Calculated properties

According to rVV10, TaPt2 in Immm, no. 71 has a formation energy per atom of -0.71 eV atom⁻¹.
According to WC, AlPO4 in I-4 has a computed band gap of 6.29 eV. In the lab, AlPO4 (phase not stated) shows an optical gap of 8.1 eV.
At the LDA level, Sc2FeCuCo4C2 in I4/mmm, no. 139 (remark: doubtful: it includes the strain energy of another functional's geometry) shows a formation energy per atom of -0.30 eV atom⁻¹.
At the r2SCAN level, Ni3Sb in P6_3/mmc, no. 194 shows a formation energy per atom of -0.08 eV atom⁻¹. When Ni3Sb (δ, Pmmn) is measured, the formation enthalpy is -75.3 kJ/mol.